Calculated properties

## otherwise clean (11-20)-oriented GaN surface, reaction NH3(g) + C2H5* → NH2* + C2H6(g) (exchange with a surface group; the molecule's H atom bonds to the surface group's C atom, and the rest of the molecule stays on the surface) at a surface Ga atom, neighbouring N site occupied by H, cell area 1.14 nm²
HSE06-D3(BJ)//r2SCAN+rVV10 results
remark: not checked against measurements; the barrier may be largely the molecule's release from another site; the path ends above the lowest product, and the step's own rise may be far lower
energetic span δE, max(Ej − Ei) with state j after state i, desorption included: 2.25 eV